Computed values

When interstitial Ni in monoclinic HfO2 in P21/c (in its lowest form at each charge) is calculated with HSE06 (remark: not checked against measurements), the algebraically smallest eigenvalue of Pij, the elastic dipole tensor, in the +2 charge state with EF at the valence-band edge (positive if the crystal expands) is 2.8 eV, the second-largest principal value of the elastic dipole tensor Pij at q = +2 with the Fermi level at the valence band edge (positive sign for expansion) is 9.0 eV and the largest eigenvalue of the defect force-dipole tensor at charge +2, with the Fermi level at the valence band edge (positive when the defect expands the lattice) is 11.7 eV. When the lithium–lithium complex (Li_Zn–Li_Zn) in wurtzite ZnO in P6₃mc, #186 (ground-state structure at each charge state q) is calculated with DD-r2SCAN (remark: not checked against measurements), the algebraically smallest eigenvalue of Pij, the elastic dipole tensor, in the -1 charge state with EF at the valence-band edge (positive if the crystal expands) is -3.4 eV, the second-largest principal value of the elastic dipole tensor Pij at q = -1 with the Fermi level at the valence band edge (positive sign for expansion) is -3.2 eV and the largest eigenvalue of the defect force-dipole tensor at charge -1, with the Fermi level at the valence band edge (positive when the defect expands the lattice) is -2.5 eV. When Al on Si's site next to S on Si's site in diamond cubic Si in Fd-3m (in its lowest form at each charge) is calculated with r²SCAN, the lowest eigenvalue of the elastic dipole tensor in charge state 0 (positive for lattice expansion) is -0.9 eV, the intermediate eigenvalue of the elastic dipole tensor in charge state 0 (positive for lattice expansion) is 1.0 eV and the maximum eigenvalue of the elastic dipole tensor Pij for q = 0 (positive = expansive) is 7.9 eV. We ran HSE06 on the iron–fluorine complex (Fe_Ga–F_N) in α-GaN (ground-state structure at each charge state q) (remark: not checked against measurements) and found that its algebraically smallest eigenvalue of Pij, the elastic dipole tensor, in the +1 charge state with EF at the valence-band edge (positive if the crystal expands) is 7.2 eV, its second-largest principal value of the elastic dipole tensor Pij at q = +1 with the Fermi level at the valence band edge (positive sign for expansion) is 10.6 eV and its largest eigenvalue of the defect force-dipole tensor at charge +1, with the Fermi level at the valence band edge (positive when the defect expands the lattice) is 11.6 eV. We ran r²SCAN on the vacancy–zirconium complex (V_Sc–Zr_Sc) in bixbyite Sc₂O₃ (ground-state structure at each charge state q) (remark: not checked against measurements) and found that its algebraically smallest eigenvalue of Pij, the elastic dipole tensor, in the -2 charge state with EF at the valence-band edge (positive if the crystal expands) is 6.8 eV, its second-largest principal value of the elastic dipole tensor Pij at q = -2 with the Fermi level at the valence band edge (positive sign for expansion) is 8.0 eV and its largest eigenvalue of the defect force-dipole tensor at charge -2, with the Fermi level at the valence band edge (positive when the defect expands the lattice) is 15.4 eV. When the vacancy–tellurium complex (V_In–Te_As) in CuAu-I ordered InGaAs₂ (ordered phase of the alloy, minimum-energy defect configuration at each q) is calculated with r²SCAN (remark: not checked against measurements), the algebraically smallest eigenvalue of Pij, the elastic dipole tensor, in the -2 charge state with EF at the valence-band edge (positive if the crystal expands) is -8.9 eV, the second-largest principal value of the elastic dipole tensor Pij at q = -2 with the Fermi level at the valence band edge (positive sign for expansion) is -7.7 eV and the largest eigenvalue of the defect force-dipole tensor at charge -2, with the Fermi level at the valence band edge (positive when the defect expands the lattice) is -1.5 eV. When the tin–vacancy pair (V_C–Sn_C) in cubic diamond (C) (ground-state structure at each charge state q) is calculated with DD-r2SCAN, the algebraically smallest eigenvalue of Pij, the elastic dipole tensor, in the -2 charge state with EF at the valence-band edge (positive if the crystal expands) is 1.7 eV, the second-largest principal value of the elastic dipole tensor Pij at q = -2 with the Fermi level at the valence band edge (positive sign for expansion) is 49.4 eV and the largest eigenvalue of the defect force-dipole tensor at charge -2, with the Fermi level at the valence band edge (positive when the defect expands the lattice) is 49.4 eV. When Zn on Al's site next to interstitial H in alpha-Al2O3 in R-3c (in its lowest form at each charge) is calculated with HSE06 (remark: the supercell may bias an open shell's anisotropy; not checked against measurements), the algebraically smallest eigenvalue of Pij, the elastic dipole tensor, in the +1 charge state with EF at the valence-band edge (positive if the crystal expands) is 9.1 eV, the second-largest principal value of the elastic dipole tensor Pij at q = +1 with the Fermi level at the valence band edge (positive sign for expansion) is 15.0 eV and the largest eigenvalue of the defect force-dipole tensor at charge +1, with the Fermi level at the valence band edge (positive when the defect expands the lattice) is 18.0 eV. When the vacancy–carbon complex (V_O–C_O) in hafnon (HfSiO₄) (in the most stable geometry along its diffusion pathway) is calculated with HSE06 (remark: a rival form or path lies close; not checked against measurements), the algebraically smallest eigenvalue of Pij, the elastic dipole tensor, in the -2 charge state with EF at the valence-band edge (positive if the crystal expands) is 5.9 eV, the second-largest principal value of the elastic dipole tensor Pij at q = -2 with the Fermi level at the valence band edge (positive sign for expansion) is 7.9 eV and the largest eigenvalue of the defect force-dipole tensor at charge -2, with the Fermi level at the valence band edge (positive when the defect expands the lattice) is 9.4 eV. We ran HSE06 on the niobium–chlorine complex (Nb_Zr–Cl_O) in m-ZrO₂ (ground-state structure at each charge state q) (remark: the supercell may bias an open shell's anisotropy; not checked against measurements) and found that its lowest eigenvalue of the elastic dipole tensor in charge state 0 (positive for lattice expansion) is -2.3 eV, its intermediate eigenvalue of the elastic dipole tensor in charge state 0 (positive for lattice expansion) is 4.2 eV and its maximum eigenvalue of the elastic dipole tensor Pij for q = 0 (positive = expansive) is 19.0 eV. We ran r²SCAN on the nitrogen–aluminum complex (N_O–Al_Mg) in rock salt MgO (ground-state structure at each charge state q) (remark: the pair may not be bound; the supercell may bias an open shell's anisotropy; not checked against measurements) and found that its algebraically smallest eigenvalue of Pij, the elastic dipole tensor, in the +2 charge state with EF at the valence-band edge (positive if the crystal expands) is 1.8 eV, its second-largest principal value of the elastic dipole tensor Pij at q = +2 with the Fermi level at the valence band edge (positive sign for expansion) is 3.1 eV and its largest eigenvalue of the defect force-dipole tensor at charge +2, with the Fermi level at the valence band edge (positive when the defect expands the lattice) is 3.1 eV. When copper at the zirconium position in rock salt ZrN is calculated with PBEsol (remark: not checked against measurements), the minimum principal component of the elastic dipole tensor (positive = expansive) is -2.8 eV, the intermediate eigenvalue of the elastic dipole tensor (positive for lattice expansion) is -2.8 eV and the highest principal component of the elastic dipole tensor, P_max (positive for expansion of the host) is -1.0 eV. We ran r²SCAN on a tin interstitial defect in calcium fluoride CaF₂ in Fm-3m, #225 (in the most stable geometry along its diffusion pathway) (remark: depends on the cell's size; a rival form or path lies close; not checked against measurements) and found that its lowest eigenvalue of the elastic dipole tensor in charge state 0 (positive for lattice expansion) is 16.3 eV, its intermediate eigenvalue of the elastic dipole tensor in charge state 0 (positive for lattice expansion) is 17.5 eV and its maximum eigenvalue of the elastic dipole tensor Pij for q = 0 (positive = expansive) is 20.6 eV. When an indium-on-phosphorus antisite in zinc blende InP (ground-state structure at each charge state q) is calculated with r²SCAN, the algebraically smallest eigenvalue of Pij, the elastic dipole tensor, in the -1 charge state with EF at the valence-band edge (positive if the crystal expands) is 5.6 eV, the second-largest principal value of the elastic dipole tensor Pij at q = -1 with the Fermi level at the valence band edge (positive sign for expansion) is 9.1 eV and the largest eigenvalue of the defect force-dipole tensor at charge -1, with the Fermi level at the valence band edge (positive when the defect expands the lattice) is 9.1 eV. When the sulfur–aluminum complex (S_Ge–Al_Ge) in α-Ge (ground-state structure at each charge state q) is calculated with r²SCAN, the lowest eigenvalue of the elastic dipole tensor in charge state 0 (positive for lattice expansion) is -1.8 eV, the intermediate eigenvalue of the elastic dipole tensor in charge state 0 (positive for lattice expansion) is 4.5 eV and the maximum eigenvalue of the elastic dipole tensor Pij for q = 0 (positive = expansive) is 4.5 eV. When the lithium–lithium complex (Li_Be–Li_Be) in alpha-BeO (ground-state structure at each charge state q) is calculated with r²SCAN (remark: not checked against measurements), the algebraically smallest eigenvalue of Pij, the elastic dipole tensor, in the -1 charge state with EF at the valence-band edge (positive if the crystal expands) is 3.6 eV, the second-largest principal value of the elastic dipole tensor Pij at q = -1 with the Fermi level at the valence band edge (positive sign for expansion) is 18.1 eV and the largest eigenvalue of the defect force-dipole tensor at charge -1, with the Fermi level at the valence band edge (positive when the defect expands the lattice) is 18.5 eV. When N on C's site next to a vacancy of Si in 3C-SiC in F-43m (in its lowest form at each charge) is calculated with HSE06 (remark: the spin is unsure; not checked against measurements), the algebraically smallest eigenvalue of Pij, the elastic dipole tensor, in the +1 charge state with EF at the valence-band edge (positive if the crystal expands) is -3.2 eV, the second-largest principal value of the elastic dipole tensor Pij at q = +1 with the Fermi level at the valence band edge (positive sign for expansion) is -2.1 eV and the largest eigenvalue of the defect force-dipole tensor at charge +1, with the Fermi level at the valence band edge (positive when the defect expands the lattice) is 8.4 eV. When the lanthanum–fluorine complex (La_Hf–F_O) in hafnium zirconium oxide HfZrO₄ in Pc, #7 (ordered phase of the alloy, minimum-energy defect configuration at each q) is calculated with HSE06 (remark: the supercell may bias an open shell's anisotropy; not checked against measurements), the algebraically smallest eigenvalue of Pij, the elastic dipole tensor, in the -1 charge state with EF at the valence-band edge (positive if the crystal expands) is 15.1 eV, the second-largest principal value of the elastic dipole tensor Pij at q = -1 with the Fermi level at the valence band edge (positive sign for expansion) is 23.9 eV and the largest eigenvalue of the defect force-dipole tensor at charge -1, with the Fermi level at the valence band edge (positive when the defect expands the lattice) is 27.9 eV. When the tellurium–beryllium complex (Te_As–Be_Ga) in zinc blende GaAs (ground-state structure at each charge state q) is calculated with DD-r2SCAN, the lowest eigenvalue of the elastic dipole tensor in charge state 0 (positive for lattice expansion) is -0.1 eV, the intermediate eigenvalue of the elastic dipole tensor in charge state 0 (positive for lattice expansion) is -0.1 eV and the maximum eigenvalue of the elastic dipole tensor Pij for q = 0 (positive = expansive) is 0.2 eV. When the germanium–beryllium complex (Ge_Al–Be_Al) in wurtzite AlN (ground-state structure at each charge state q) is calculated with HSE06 (remark: the pair may not be bound; not checked against measurements), the algebraically smallest eigenvalue of Pij, the elastic dipole tensor, in the -2 charge state with EF at the valence-band edge (positive if the crystal expands) is 2.9 eV, the second-largest principal value of the elastic dipole tensor Pij at q = -2 with the Fermi level at the valence band edge (positive sign for expansion) is 9.7 eV and the largest eigenvalue of the defect force-dipole tensor at charge -2, with the Fermi level at the valence band edge (positive when the defect expands the lattice) is 9.9 eV. We ran HSE06 on Be on B's site next to C on B's site in BN in F-43m (in its lowest form at each charge) (remark: the pair may not be bound; not checked against measurements) and found that its algebraically smallest eigenvalue of Pij, the elastic dipole tensor, in the -2 charge state with EF at the valence-band edge (positive if the crystal expands) is 6.6 eV, its second-largest principal value of the elastic dipole tensor Pij at q = -2 with the Fermi level at the valence band edge (positive sign for expansion) is 14.3 eV and its largest eigenvalue of the defect force-dipole tensor at charge -2, with the Fermi level at the valence band edge (positive when the defect expands the lattice) is 28.4 eV. When a zinc divacancy (V_Zn–V_Zn) in zinc blende ZnSe in F-43m, #216 (ground-state structure at each charge state q) is calculated with HSE06 (remark: the pair may not be bound; not checked against measurements), the algebraically smallest eigenvalue of Pij, the elastic dipole tensor, in the -4 charge state with EF at the valence-band edge (positive if the crystal expands) is -6.2 eV, the second-largest principal value of the elastic dipole tensor Pij at q = -4 with the Fermi level at the valence band edge (positive sign for expansion) is -5.4 eV and the largest eigenvalue of the defect force-dipole tensor at charge -4, with the Fermi level at the valence band edge (positive when the defect expands the lattice) is -5.2 eV. We ran HSE06 on the carbon–carbon complex (C_Si–C_O) in alpha-quartz SiO₂ in P3₂21, #154 (ground-state structure at each charge state q) (remark: not checked against measurements) and found that its algebraically smallest eigenvalue of Pij, the elastic dipole tensor, in the +2 charge state with EF at the valence-band edge (positive if the crystal expands) is -19.9 eV, its second-largest principal value of the elastic dipole tensor Pij at q = +2 with the Fermi level at the valence band edge (positive sign for expansion) is -4.4 eV and its largest eigenvalue of the defect force-dipole tensor at charge +2, with the Fermi level at the valence band edge (positive when the defect expands the lattice) is 4.6 eV. When Al on Ge's site next to N on O's site in alpha-quartz GeO2 in P3121 (in its lowest form at each charge) is calculated with HSE06 (remark: the supercell may bias an open shell's anisotropy; not checked against measurements), the lowest eigenvalue of the elastic dipole tensor in charge state 0 (positive for lattice expansion) is 0.5 eV, the intermediate eigenvalue of the elastic dipole tensor in charge state 0 (positive for lattice expansion) is 2.1 eV and the maximum eigenvalue of the elastic dipole tensor Pij for q = 0 (positive = expansive) is 4.4 eV. When copper at the cadmium position in zinc blende CdTe in F-43m, #216 (ground-state structure at each charge state q) is calculated with r²SCAN (remark: not checked against measurements), the lowest eigenvalue of the elastic dipole tensor in charge state 0 (positive for lattice expansion) is -7.5 eV, the intermediate eigenvalue of the elastic dipole tensor in charge state 0 (positive for lattice expansion) is -5.1 eV and the maximum eigenvalue of the elastic dipole tensor Pij for q = 0 (positive = expansive) is -5.1 eV. We ran RPBE on the vacancy–indium complex (V_Ta–In_Ta) in cubic TaC (in the most stable geometry along its diffusion pathway) (remark: a rival form or path lies close; not checked against measurements) and found that its minimum principal component of the elastic dipole tensor (positive = expansive) is 2.1 eV, its intermediate eigenvalue of the elastic dipole tensor (positive for lattice expansion) is 4.6 eV and its highest principal component of the elastic dipole tensor, P_max (positive for expansion of the host) is 4.6 eV. We ran r²SCAN on C on O's site next to Zr on Ga's site in beta-Ga2O3 in C2/m (in its lowest form at each charge) (remark: the pair may not be bound; not checked against measurements) and found that its algebraically smallest eigenvalue of Pij, the elastic dipole tensor, in the +1 charge state with EF at the valence-band edge (positive if the crystal expands) is -0.8 eV, its second-largest principal value of the elastic dipole tensor Pij at q = +1 with the Fermi level at the valence band edge (positive sign for expansion) is 17.9 eV and its largest eigenvalue of the defect force-dipole tensor at charge +1, with the Fermi level at the valence band edge (positive when the defect expands the lattice) is 18.5 eV. We ran DD-r2SCAN on N on O's site next to Zr on In's site in bixbyite In2O3 in Ia-3 (in its lowest form at each charge) (remark: not checked against measurements) and found that its lowest eigenvalue of the elastic dipole tensor in charge state 0 (positive for lattice expansion) is 1.1 eV, its intermediate eigenvalue of the elastic dipole tensor in charge state 0 (positive for lattice expansion) is 1.3 eV and its maximum eigenvalue of the elastic dipole tensor Pij for q = 0 (positive = expansive) is 2.6 eV. We ran HSE06 on the hydrogen–phosphorus complex (Hᵢ–P_Te) in cubic ZnTe (ground-state structure at each charge state q) (remark: the pair may not be bound; not checked against measurements) and found that its algebraically smallest eigenvalue of Pij, the elastic dipole tensor, in the -2 charge state with EF at the valence-band edge (positive if the crystal expands) is -4.9 eV, its second-largest principal value of the elastic dipole tensor Pij at q = -2 with the Fermi level at the valence band edge (positive sign for expansion) is -3.7 eV and its largest eigenvalue of the defect force-dipole tensor at charge -2, with the Fermi level at the valence band edge (positive when the defect expands the lattice) is -3.0 eV. We ran HSE06 on the hafnium–calcium complex (Hf_Al–Ca_La) in rhombohedral perovskite LaAlO₃ (ground-state structure at each charge state q) (remark: rough, as the host's stress is far from linear; depends on the cell's size; not checked against measurements) and found that its lowest eigenvalue of the elastic dipole tensor in charge state 0 (positive for lattice expansion) is 2.1 eV, its intermediate eigenvalue of the elastic dipole tensor in charge state 0 (positive for lattice expansion) is 16.3 eV and its maximum eigenvalue of the elastic dipole tensor Pij for q = 0 (positive = expansive) is 31.2 eV.